First-principles data

[DFT (PBE)] cubic PbHfO3 (Pm-3m, no. 221): formation energy = -2.48 eV per atom